- zincblende HgSe, point defect Al_Hg, on 1 of 16 sublattice sites: HSE06 calculated HOMO-LUMO gap 0.000 eV
- PbSnSeTe (R-3m, No. 166), point defect P_Te (next to 6 Sn), on 1 of 8 sublattice sites: LDA calculated HOMO-LUMO gap 0.000 eV
- NaSr2RuO6 (P21/c, No. 14): HSE06 calculated HOMO-LUMO gap 1.058 eV, largest local magnetic moment (spin contribution) 0.559 μB
- delafossite ScCuO2 (R-3m, No. 166), point defect Te_Sc, on 1 of 7 sublattice sites: HSE06 calculated HOMO-LUMO gap 1.468 eV, cell spin magnetic moment 1 μB, largest local magnetic moment (spin contribution) 0.233 μB